First-principles data

r²SCAN gives CaAuP (Pnma, No. 62) a formation energy from the elements of -0.9 eV atom⁻¹.
r²SCAN+rVV10 predicts that La2ThPuSe4 (P2/m, No. 10) has a formation energy from the elements of -2.0 eV atom⁻¹.
r²SCAN gives AcZn3N3 (P6_3/m, No. 176) a formation energy from the elements of -0.5 eV atom⁻¹.
r²SCAN+U gives NiCoFeO4 (Imma) a formation energy from the elements of -1.4 eV atom⁻¹.
r²SCAN gives Cs2AuF6 (I4/mmm) a formation energy from the elements of -2.1 eV atom⁻¹.
r²SCAN+rVV10 predicts that AgMnSnTe3 (P2_1/m, No. 11) has a formation energy from the elements of -0.2 eV atom⁻¹.
r²SCAN+rVV10 gives tungsten ditelluride (WTe2) (P-6m2, No. 187) a formation energy from the elements of -0.1 eV atom⁻¹. In experiments on WTe2 (Pmn21), the formation enthalpy is -38 kJ/mol (single crystal, 298.15 K, fluorine combustion calorimetry).
r²SCAN gives CoNiAl2 (P4/mmm, No. 123) a formation energy from the elements of -0.6 eV atom⁻¹.
r²SCAN gives Fr(O2)4 (Immm, No. 71) a formation energy from the elements of -0.3 eV atom⁻¹.
r²SCAN predicts that TiNb2Au (P4mm, No. 99) has a formation energy from the elements of -0.2 eV atom⁻¹.
r²SCAN gives NdAu2Al2 (P4/nmm) a formation energy from the elements of -0.8 eV atom⁻¹.
r²SCAN gives ZnAsF5 (C2/c, No. 15) a formation energy from the elements of -2.3 eV atom⁻¹.
r²SCAN predicts that Tb2Au2Sn (P4/mbm, No. 127) has a formation energy from the elements of -0.9 eV atom⁻¹.
r²SCAN+rVV10 gives Rb4Ce3VS8 (R-3m, No. 166) a formation energy from the elements of -1.9 eV atom⁻¹.
r²SCAN+rVV10 gives plutonium sesquiselenide (Pu2Se3) (Pnma, No. 62) a formation energy from the elements of -1.9 eV atom⁻¹.
r²SCAN predicts that Hf2RuGa3 (P63/mmc) has a formation energy from the elements of -0.6 eV atom⁻¹.
r²SCAN+rVV10 gives Cu2AuBr4 (P-42m) a formation energy from the elements of -0.2 eV atom⁻¹.
r²SCAN gives Co10B3Sb (Fm-3m, No. 225) a formation energy from the elements of 0.0 eV atom⁻¹.
r²SCAN gives RhPt3B2 (C2/m, No. 12) a formation energy from the elements of -0.3 eV atom⁻¹.
r²SCAN+rVV10 gives LaCuPBr (R-3m, No. 166) a formation energy from the elements of -1.4 eV atom⁻¹.
r²SCAN predicts that La3Cu3Zn (Cmcm) has a formation energy from the elements of -0.2 eV atom⁻¹.
r²SCAN+rVV10 gives CsRbK2OCl2 (I4mm) a formation energy from the elements of -1.8 eV atom⁻¹.
r²SCAN+rVV10 predicts that Zn(H2PO4)2·2H2O (P2_1/c, No. 14) has a formation energy from the elements of -1.6 eV atom⁻¹.
r²SCAN gives Ti2PtCu (P21/m) a formation energy from the elements of -0.6 eV atom⁻¹.
r²SCAN gives Cu8Zn2Si (C2/m, No. 12) a formation energy from the elements of -0.1 eV atom⁻¹.
r²SCAN+rVV10 gives BaMgS2 (Pnma) a formation energy from the elements of -2.1 eV atom⁻¹.
r²SCAN predicts that CsCmNb2O7 (Pmc2_1, No. 26) has a formation energy from the elements of -3.0 eV atom⁻¹.
r²SCAN+U predicts that Na2CuNiF6 (P2_1/c, No. 14) has a formation energy from the elements of -2.5 eV atom⁻¹.
r²SCAN+rVV10 predicts that CaSbSe2F (P4/nmm, No. 129) has a formation energy from the elements of -1.9 eV atom⁻¹.
r²SCAN predicts that AuSc4Se3 (P2/c, No. 13) has a formation energy from the elements of -1.6 eV atom⁻¹.
r²SCAN+rVV10 gives KAgZn2Cl6 (C2/c, No. 15) a formation energy from the elements of -1.4 eV atom⁻¹.
r²SCAN predicts that ScTi2Fe3 (P4/mmm, No. 123) has a formation energy from the elements of -0.1 eV atom⁻¹.